Compound  Symmetry  Method  Remark  Result
V6RuCo  Pm-3, cubic  DFT (PBEsol)  -  Poisson's ratio (Hill average) 0.304; longitudinal speed of sound in a polycrystal 7.018 km/s; transverse speed of sound in a polycrystal 3.726 km/s; elastic Debye temperature 532.2 K
Ti2AlN MAX phase  -  r2SCAN+rVV10  -  density of states within about 0.2 eV of the Fermi level 0.442 states/eV per atom
Rb2Pb2S3  C2/m, monoclinic  HISS  -  calculated band gap 2.07 eV
InHBrI  R3m, rhombohedral  RPA@r2SCAN  doubtful: it includes the strain energy of another functional's geometry  formation energy -0.12 eV/atom